Calculated properties

Task: estimate the HSE result for Ni_i in monoclinic HfO2 (P21/c, monoclinic) (lowest-energy configuration for each charge state) (remark: not checked against measurements).
Answer: lowest principal value of the elastic dipole (positive if it expands the crystal) (charge +2, Fermi level at the valence band top) 2.8 eV, middle principal value of the elastic dipole (positive if it expands the crystal) (charge +2, Fermi level at the valence band top) 9.0 eV and highest principal value of the elastic dipole (positive if it expands the crystal) (charge +2, Fermi level at the valence band top) 11.7 eV

Task: estimate the DD-r²SCAN result for Be on Si's site next to vanadium (V, which isn't a vacancy) on Si's site in 4H-SiC (P63mc) (in its lowest form at each charge) (remark: not checked against measurements).
Answer: lowest principal value of the elastic dipole (positive if it expands the crystal) (charge 0) -0.3 eV, middle principal value of the elastic dipole (positive if it expands the crystal) (charge 0) 2.9 eV and highest principal value of the elastic dipole (positive if it expands the crystal) (charge 0) 4.7 eV